DFT results

[r2SCAN+rVV10] GaN (0001) (otherwise H-covered, in-plane strain: −1.5%), reaction CH3* + H* → CH4(g) (recombinative desorption) at two neighbouring top atoms (Ga-CH3 and Ga-H), 3/4 ML H, 1.02 nm² supercell: net Bader charge of the reacting H atom at the saddle point = 0.09 e, net Bader charge of the reacting C atom at the saddle point = -0.42 e
[r2SCAN+rVV10] a-Si3N4 with 4.3 NH2/nm² and 4.3 NH/nm², reaction N-H* + MoCl5 → N-MoCl4* + HCl at a full inhibitor layer of pinacolborane (bound by HBpin + H* → BC6H12O2* + H2; 1.7 per nm²), less one molecule per cell,, in-plane cell area 1.16 nm² (remark: one patch of a glass that a learned potential made; the slab has a lower form): net Bader charge of the reacting H atom at the TS = 0.46 e, net Bader charge of the reacting Mo atom at the TS = 2.12 e, net Bader charge of the reacting Cl atom at the TS = -0.69 e
[r2SCAN+rVV10] SiO2(101) (α-cristobalite, NH2 coverage 4.9 nm⁻²), reaction N-H* + SiMe3(NMe2) → N-SiMe3* + HNMe2 (SiMe3(NMe2) = (dimethylamino)trimethylsilane), in-plane cell area 1.63 nm² (remark: the slab has a lower form; the surface is metastable, as it has a lower form): net Bader charge of the reacting H atom at the TS = 0.51 e, net Bader charge of the reacting Si atom at the TS = 2.95 e
[r2SCAN+rVV10] wurtzite CoO(0001) with 5.7 bridging OH per nm² (a model of cobalt's native oxide), reaction OH* + Hacac → acac* + H2O (Hacac = acetylacetone (enol)), 1.40 nm² cell: net Bader charge of the reacting H atom at the TS = 0.62 e
[r2SCAN+rVV10] amorphous WO3 with 4.1 OH per nm² (a model of tungsten's native oxide), reaction O-H* + HfCl4 → O-HfCl3* + HCl, 1.46 nm² cell (remark: one patch of a glass that a learned potential made): net Bader charge of the reacting H atom at the TS = 0.46 e, net Bader charge of the reacting Hf atom at the TS = 2.54 e, net Bader charge of the reacting Cl atom at the TS = -0.48 e
[r2SCAN+rVV10] a-HfO2 with a surface OH coverage of 6.7 per nm², reaction C5H13O3Si* + H2O → C5H14O3Si + OH* at a full inhibitor layer of trimethoxy(propyl)silane (bound by Si(nPr)(OMe)3 + H* → SiC5H13O2* + CH4O; 2.5 per nm²), in-plane cell area 1.19 nm² (remark: one patch of a glass that a learned potential made): net Bader charge of the reacting H atom at the TS = 0.64 e
[r2SCAN+rVV10] Cu2O(100) slab with 5.6 bridge-bonded OH per nm² (native Cu oxide model), reaction O-H* + HfI4 → O-HfI3* + HI, in-plane cell area 1.43 nm²: net Bader charge of the reacting H atom at the TS = 0.15 e, net Bader charge of the reacting Hf atom at the TS = 2.35 e, net Bader charge of the reacting I atom at the TS = -0.19 e
[r2SCAN+rVV10] AlN(0001), with NH2 on three in four of the top Al atoms and NH3 on the rest, reaction N-H* + MoO2Br2 → N-MoOBr2(OH)*, 1.00 nm² cell (remark: other bonds change too; the polar slab has an unscreened field): net Bader charge of the reacting H atom at the TS = 0.58 e, net Bader charge of the reacting Mo atom at the TS = 2.39 e, net Bader charge of the reacting O atom at the TS = -1.10 e
[r2SCAN+rVV10] H-terminated In0.25Ga0.75N(0001) apart from the reaction site, reaction NH2* + H* → NH3(g) (recombinative desorption) at two neighbouring top atoms (Ga-NH2 and Ga-H), 3/4 ML H, 1.11 nm² supercell (remark: one random arrangement of the alloy): net Bader charge of the reacting H atom at the saddle point = 0.10 e, net Bader charge of the reacting N atom at the saddle point = -1.20 e
[r2SCAN+rVV10] clean Co(0001), reaction AcOH → OAc* + H* (by O-H scission; AcOH = acetic acid), in-plane cell area 0.84 nm²: net Bader charge of the reacting H atom at the TS = 0.15 e
[r2SCAN+rVV10] clean Ru(0001), reaction [C2H2N3]H* + Hf(NMe2)4 → [C2H2N3]Hf(NMe2)3* + HNMe2 (Hf(NMe2)4 = tetrakis(dimethylamido)hafnium) at a full inhibitor layer of 1,2,4-triazole (bound by triazole → C2H3N3*; 3.8 per nm²), less one molecule per cell,, in-plane cell area 1.57 nm²: net Bader charge of the reacting H atom at the TS = 0.48 e, net Bader charge of the reacting Hf atom at the TS = 2.52 e
[r2SCAN+rVV10] clean W(110), reaction C4H9* → C4H8 + H* at a full inhibitor layer of butanethiol (bound by BuSH → C4H9* + S* + ½ H2; 2.7 per nm²), in-plane cell area 1.48 nm²: net Bader charge of the reacting H atom at the TS = -0.20 e